Computed values

1. PdSrP (space group P213): DFT-HSE06 D(E) averaged from about 0.4 eV below to about 0.4 eV above E_F 0.302 states/eV per atom
2. ordered Cd0.5Zn0.5Se0.75Te0.25 (space group Pm), neutral Li_i, 32-atom cell, chemical potentials of the pure elements: DFT-PBEsol E_form -0.09 eV
3. CaIr2Sn2 (space group P4/nmm): DFT (LDA) (remark: doubtful: it includes the strain energy of another functional's geometry) formation enthalpy -0.47 eV per atom
4. 3R-lithium titanium disulfide, Br_S, with 3.12% bromine: DFT-r2SCAN a-axis lattice constant 3.477 angstrom, lattice parameter c 18.41 angstrom, ⟨d⟩ from the doped site to its 6 NNs 2.712 angstrom, relative change in volume per atom 0.883 %
5. MoGaO3 (space group C2/c), (110) surface, 13.4 Å film: HISS (remark: not the ground state; doubtful: it includes the strain energy of another functional's geometry) surface energy per unit area 1.47 J m⁻²
6. TaHf2Se4Te2 (space group C2/m), isolated sheet, 1L nanosheet: HSE06+D3(BJ) theoretical band gap 0.00 eV
7. BiAs3 (0001) surface (space group R-3m), 11.0 Å thick layer: DFT-HSE06 D(E) averaged from about 0.2 eV below to about 0.2 eV above E_F 0.105 states/eV per atom
8. D019 InTi3 (space group P63/mmc), Na_Ti, 1 out of 18: r2SCAN+SOC D(E) averaged from about 0.4 eV below to about 0.4 eV above E_F 1.159 states/eV per atom
9. Al3Ni5 (space group Cmmm), Cu_Al (next to 4 Al and 8 Ni), 1 out of 12: DFT-HSE06 (remark: doubtful: it includes the strain energy of another functional's geometry) substitutional energy 1.37 eV
10. Ta2TiSi3C6 (space group P3m1), neutral Ti-on-Ta antisite (site 1 of 2), 36-atom cell: DFT-HSE06 D(E) averaged from about 0.4 eV below to about 0.4 eV above E_F 0.251 states/eV per atom
11. Al6CuNiPt2 (010) surface (space group Cm), 8.3 Å thick layer: DFT-PBEsol (remark: doubtful) D(E) averaged from about 0.2 eV below to about 0.2 eV above E_F 0.388 states/eV per atom
12. L12 titanium trialuminide (space group Pm-3m), W_Ti, with 12.5% tungsten: DFT (LDA) D(E) averaged from about 0.4 eV below to about 0.4 eV above E_F 0.605 states/eV per atom
13. Mg2CdSe2Te (space group Cmc21), (100) surface, 6.5 Å film: HSEsol theoretical smallest direct gap 3.197 eV
14. Cd2MgSeTe2 (space group Imm2), Ga_Cd (next to 2 Se and 2 Te), 1 out of 10: DFT-r2SCAN substitutional energy 1.28 eV
15. SnHgS (11-20) surface (space group P3m1), 5.9 Å thick layer: DFT-r2SCAN mean nearest-neighbour distance 2.753 angstrom, separation of the film's two opposite outermost atomic planes 5.583 angstrom, minimum atomic pair distance r_min 2.533 angstrom
16. ordered Cd0.625Zn0.375S0.375Se0.625 (space group P3m1), Te_S (site 1 of 3), 1 out of 9: r2SCAN+rVV10 substitutional energy 0.52 eV
17. In2Pd3S2 (space group R-3m), neutral O_i, supercell of 28 atoms: DFT-r2SCAN D(E) averaged from about 0.4 eV below to about 0.4 eV above E_F 0.376 states/eV per atom
18. GaAu2Zr (110) surface (space group Fm-3m), 9.3 Å thick layer: DFT-HSE06 (remark: doubtful: it includes the strain energy of another functional's geometry) surface energy per unit area 1.17 J m⁻²
19. MgY2O4 (space group Imma), neutral Mg vacancy, 28-atom cell: DFT-r2SCAN (remark: doubtful: the cell, or its vacuum, may be too small for this result) average nearest-neighbor outward relaxation at the defect site 0.364 angstrom, maximum displacement of a host atom from its unrelaxed position 0.464 angstrom
20. SnAgNi2 (010) surface (space group Ama2), 9.6 Å thick layer: DFT-r2SCAN mean nearest-neighbour distance 2.519 angstrom, separation of the film's two opposite outermost atomic planes 8.248 angstrom, minimum atomic pair distance r_min 2.431 angstrom
21. PtFeO3 (space group Cmmm): r2SCAN-L net magnetic moment μ 0.60 μ_B/atom
22. Ba3ScNb2O9 (space group P-3m1), neutral Ba vacancy (site 2 of 2), 45-atom cell: r2SCAN+SOC (remark: doubtful: the average over energy may be far from the value at the Fermi level itself, and can even change the other way) D(E) averaged from about 0.4 eV below to about 0.4 eV above E_F 0.156 states/eV per atom
23. GaPtZr4 (space group P4/mcc): DFT-HSE06 theoretical band gap 0.00 eV
24. Cu3La (space group P63/mmc): DFT-r2SCAN crystal density 7.280 g/cm^3, mean nearest-neighbour distance 2.616 angstrom, a-axis lattice constant 6.375 angstrom, lattice parameter c 4.272 angstrom, avg. distance from Cu to its 12 NNs 2.908 angstrom